First-principles data

We ran SCAN on CsRbK2O4 in C2 and found that its heat of formation is -1.2 eV/atom.
When LiAgS in Cmme is calculated with WC (remark: doubtful: it includes the strain energy of another functional's geometry), the heat of formation is -0.7 eV/atom.
When MgBe3Se4 in P-43m is calculated with PET-OMAD-S (machine-learned potential), the heat of formation is -0.8 eV/atom.
When SnWMoSe6 in Cm is calculated with optB88-vdW, the heat of formation is -0.4 eV/atom.
We ran r2SCAN+D3(BJ)-ATM+SOC on Tl2MgSiS4 in I-42m and found that its heat of formation is -0.9 eV/atom.
When Sr3Sc2O6 in I4/mmm is calculated with r2SCAN+rVV10, the heat of formation is -3.4 eV/atom.
When Nb2SnSe6 in P-3m1 is calculated with HSE06+D3(BJ), the heat of formation is -0.7 eV/atom.
When ZrNi2Si2 in I4/mmm is calculated with HSE06, the heat of formation is -0.9 eV/atom.
When Ag2CaSnS4 in I-42m is calculated with LDA, the heat of formation is -0.8 eV/atom.
When YAlF6 in Fm-3m is calculated with PET-MAD-S 1.6 (machine-learned potential), the heat of formation is -4.1 eV/atom.
We ran r2SCAN on MgPtGa3 in I4mm and found that its heat of formation is -0.4 eV/atom.
When BaMgCu2 in R-3m is calculated with r2SCAN, the heat of formation is 0.0 eV/atom.
When GaS in P63/mmc is calculated with r2SCAN+D3(BJ), the heat of formation is -0.5 eV/atom. Measurements on GaS (hexagonal, P63/mmc) find a formation enthalpy of -209.2 kJ/mol (298 K).
We ran LDA on Y4CSeS2 in P2/m (remark: doubtful: it includes the strain energy of another functional's geometry) and found that its heat of formation is -1.8 eV/atom.
We ran optB86b-vdW on In5ScN6 in P31m (remark: doubtful: it includes the strain energy of another functional's geometry) and found that its heat of formation is -0.3 eV/atom.
When VNb2Pt in P42/mmc is calculated with r2SCAN, the heat of formation is -0.4 eV/atom.
We ran r2SCAN+SOC on Ba2AuSb in Fm-3m and found that its heat of formation is -1.1 eV/atom.
When Zr2MoPd in P4/mmm is calculated with MS-PBEl, the heat of formation is -0.4 eV/atom.
When SiGe2P3 in P-1 is calculated with PBEsol+D3(BJ), the heat of formation is 0.0 eV/atom.
When TiCu2Al3 in Pm is calculated with HSE06, the heat of formation is -0.2 eV/atom.
We ran rVV10 on SrCaSc2N2O2 in Pm and found that its heat of formation is -2.3 eV/atom.
When LaZnAs in P3m1 is calculated with PBEsol, the heat of formation is -0.9 eV/atom.
We ran MACE-MPA-0 (machine-learned potential) on Si5GeSn4 in R3m and found that its heat of formation is 0.1 eV/atom.
We ran HSE06 on Ba3Hf3Sb2P4 in P-1 and found that its heat of formation is -1.1 eV/atom.